## Sn3GeO4 (P1)
r2SCANh results
remark: doubtful: it includes the strain energy of another functional's geometry
mixing enthalpy with respect to Pca21 GeO and Pca21 SnO: -6.753 meV atom⁻¹